Computed values

[rVV10] C12H8AuN5O3 [C2] (remark: doubtful): hole mass (harmonic mean over directions) = 2.459 m_e
[r2SCAN] Li2NaCs2Br5 [P1], -3% [100] uniaxial strain: hole mass (harmonic mean over directions) = 1.974 m_e
[PBEsol+D3(BJ)] BeCdGeO4 [I-4]: hole mass (harmonic mean over directions) = 2.001 m_e
[r2SCAN+D3(BJ)] C10H8N6 [P2_1/c], [100], [010] shear strain component = +1.12% (remark: doubtful): hole mass (harmonic mean over directions) = 3.245 m_e
[r2SCAN+rVV10] CdSrS2O8 [R-3] (remark: doubtful): hole mass (harmonic mean over directions) = 3.095 m_e
[PBEsol] Ir2SbAsS2 [P2_1], [100], [010] shear strain component = +6.75% (remark: doubtful): hole mass (harmonic mean over directions) = 0.446 m_e
[r2SCAN] SnMgCl6 [P312]: hole mass (harmonic mean over directions) = 1.132 m_e, shear modulus (Hill average) = 21.16 GPa, Young's modulus (Hill average) = 53.37 GPa, elastic constant C11 = 62.80 GPa, elastic constant C12 = 22.86 GPa
[r2SCAN] Mg2Be4SeTe5 [Cm], external pressure of 3 GPa (remark: doubtful): hole mass (harmonic mean over directions) = 0.392 m_e
[HSE06+D3(BJ)] Nb2Sn3S10 [C2/m], +1.5% shear strain between [010] and [100] (remark: doubtful): hole mass (harmonic mean over directions) = 0.879 m_e
[r2SCAN] Mo3WSe8 [P-6m2], -1% biaxial strain parallel to (0001): hole mass (harmonic mean over directions) = 1.082 m_e
[MS1] NiSrSeO6 [P312]: hole mass (harmonic mean over directions) = 3.237 m_e
[HLE16] Bi2PdRuHf2 [I-42d] (remark: doubtful: the gap is so narrow that the bands may be inverted): hole mass (harmonic mean over directions) = 0.175 m_e
[PBEsol] Sr3SiN3 [R-3] (remark: doubtful: the gap is so narrow that the bands may be inverted): hole mass (harmonic mean over directions) = 0.576 m_e
[rev-vdW-DF2] C3H5NTe2 [P-1] (remark: doubtful): hole mass (harmonic mean over directions) = 2.186 m_e
[PBEsol] MgSr4S5 [I4/mmm]: hole mass (harmonic mean over directions) = 0.571 m_e, shear modulus (Hill average) = 35.18 GPa, Young's modulus (Hill average) = 86.98 GPa, elastic constant C11 = 98.05 GPa, elastic constant C12 = 44.06 GPa
[optB88-vdW] Ge6H14O5 [C2], external pressure of 3 GPa (remark: doubtful): hole mass (harmonic mean over directions) = 1.728 m_e
[TPSS] BiHgBaK [F-43m]: hole mass (harmonic mean over directions) = 0.450 m_e
[r2SCAN] SrPb4Te5 [R-3m], -0.8% biaxial strain parallel to (0001): hole mass (harmonic mean over directions) = 0.189 m_e, energy relative to the unstrained cell = 0.879 meV/atom, mean in-plane stress, positive in tension = -0.483 GPa
[r2SCAN-L] ThLi2As2 [P-3m1]: hole mass (harmonic mean over directions) = 0.477 m_e
[revTPSS] BiTaLi2O6 [R3]: hole mass (harmonic mean over directions) = 2.075 m_e
[LAK] Ti2ZrBa3O9 [Amm2], +1% biaxial strain parallel to (001) (remark: doubtful): hole mass (harmonic mean over directions) = 1.453 m_e
[TASK] NbBi2KO6 [R3] (remark: doubtful): hole mass (harmonic mean over directions) = 2.360 m_e
[optB88-vdW] W3MoSe6Te2 [Pmm2], +2.25% shear strain between [010] and [001]: hole mass (harmonic mean over directions) = 0.631 m_e
[LDA] MgGaInO4 [R3m], +0.8% biaxial strain parallel to (0001) (remark: doubtful): hole mass (harmonic mean over directions) = 2.474 m_e
[r2SCAN+rVV10] C3H3N7S3 [P-1], external pressure of 1.5 GPa (remark: doubtful): hole mass (harmonic mean over directions) = 3.989 m_e
[vdW-DF3-opt1] LiS [P6_3/mmc], +3% biaxial strain parallel to (0001): hole mass (harmonic mean over directions) = 0.878 m_e
[r2SCAN] Be4RbAs2P [C2/m]: hole mass (harmonic mean over directions) = 0.345 m_e
[r2SCAN] δ-VPO5: hole mass (harmonic mean over directions) = 4.394 m_e
[PBEsol] ScBiO3 [Cc], +1.5% uniaxial strain along [001], other dimensions held (remark: doubtful): hole mass (harmonic mean over directions) = 1.943 m_e
[PBEsol] scheelite-type VYO4 [I4_1/a], -3% [001] uniaxial strain (remark: doubtful): hole mass (harmonic mean over directions) = 2.091 m_e
[PBEsol] Al3Ga5Sb6As2 [Cm]: hole mass (harmonic mean over directions) = 0.089 m_e
[r2SCAN] Al3In2Sc2N7 [Cm], -1.6% [010] uniaxial strain (remark: doubtful): hole mass (harmonic mean over directions) = 1.134 m_e